We ran vdW-DF2 on XeF2 adsorbed on bare W(110) (coverage 0.88 per nm², reacted: split into Xe (on W) and 2 × F (on W), 2 Xe-F bonds opened) (remark: the same calculation in r2SCAN+rVV10 missed its lab check) and found that its E_ads for reactive adsorption from the gas phase (negative if exothermic) is -6.58 eV.
We ran transition-state theory on r²SCAN+rVV10 on RuO4 adsorbed on AlN(0001) with θ(NH2) = 0.75 and θ(NH3) = 0.25 per top-layer Al atom (lateral cell area: 1.00 nm²) (remark: not checked against measurements; the polar slab has an unscreened field) and found that its Arrhenius activation energy of molecular desorption at 250 °C is 0.39 eV, its log10(A_des / s⁻¹) for molecular desorption at 250 °C is 15.1, its log10 of the molecular desorption rate constant in s⁻¹ at 150 °C is 10.5, its log10 of the molecular desorption rate constant in s⁻¹ at 250 °C is 11.4, its log10 of the molecular desorption rate constant in s⁻¹ at 350 °C is 12.0 and its log10 of the molecular desorption rate constant in s⁻¹ at 450 °C is 12.4.
When the Ti–vacancy pair moving on the Hf sublattice in HfO2 (Pca2_1) (path: the lowest for long-range travel along one line, charge -4) is calculated with DFT (PBEsol) (remark: a rival form or path lies close; not checked against measurements), the ΔP_min, lowest principal value of the transition-state elastic dipole tensor less the orientational average of the ground-state one (P > 0 for expansion) is -13.1 eV, the intermediate principal value of the saddle-point elastic dipole tensor relative to the orientation-averaged ground state (positive = expansive) is -11.4 eV and the maximum eigenvalue of the elastic dipole difference P_saddle − ⟨Pgs⟩, with ⟨ ⟩ the average over orientations (positive = expansive) is 7.3 eV.
When the reaction [C2H5O]* + MoF6 → F* + [C2H5O]MoF5 at a full inhibitor layer of ethanol (bound by EtOH + OH* → C2H5O* + H2O; 3.4 per nm²), less one molecule per cell, on a-SiO2 (4.1 OH/nm²) (lateral cell area: 1.45 nm²) is calculated with rev-vdW-DF2//r²SCAN+rVV10 (remark: not checked against measurements; one patch of a glass that a learned potential made; the slab has a lower form), the ETS − E(separated reactants) is 0.98 eV, the activation energy Ea referenced to the adsorbed state is 1.25 eV, the ΔE, separated reactants → adsorbed products is -0.88 eV and the reaction energy to the fully separated products, referenced to the separated reactants is -0.51 eV.
When the reaction SbH* → Sb* + H* (decomposition of an adsorbed fragment; the group's H moves to a surface Si atom that is two bonds from its site) bridging the two atoms of one dimer (Si and Si) on otherwise bare Si(001)-(2×1) (2.36 nm² slab cell) is calculated with HSE06-D3(BJ)//r²SCAN+rVV10 (remark: not checked against measurements), the reaction energy ΔE is -0.35 eV.
We ran r2SCAN meta-GGA on an O atom (bonded to 2 In and 1 Ga; 3.06 Å from the defect) at an O vacancy holding one H (charge -1; as H on metal; the missing O was bonded to 2 In, 1 Ga and 1 Zn; nearest metals In at 1.9 Å, Ga at 1.9 Å, Zn at 2.0 Å, In at 2.7 Å and Ga at 3.6 Å) in amorphous InGaZnO4 cooled from the melt at 270 K/ps (remark: such values missed their lab check; a learned potential made the glass; it may ionize in a larger cell; metals trap two of the electrons, and in HSE06 such forms are almost never as stable as charge +1) and found that its ¹⁷O quadrupolar coupling constant C_Q is 5.76 MHz and its asymmetry parameter η of the electric field gradient tensor is 0.31.
We ran PBE0-D3(BJ)//ωB97X-D3(BJ) on the gas-phase reaction SiCl3(CH2CH2CH3) + Si(NH2)3 → SiCl2(CH2CH2CH3) + SiCl(NH2)3 (second reactant: a molecular model of a K centre, which is a threefold Si with an unpaired electron; surface modeled: silicon nitride) (remark: not checked against measurements) and found that its ΔH of reaction at 298 K is -30.7 kJ mol⁻¹.
When a surface O atom (bonded to 3 Ti, and to Hf of the adsorbate; 0.2 Å above the adsorbate-free surface's top heavy atom) beside intact adsorbed HfI4 on (111) face of TiN with a full O adlayer, one-third H-capped, occupying the positions of the missing next N layer (1.08 nm⁻² coverage) is calculated with r²SCAN+rVV10 (remark: an idealized termination), the internuclear distance of the oxygen-titanium bond is 2.17 Å and the O–Hf bond length to the adsorbate is 2.02 Å.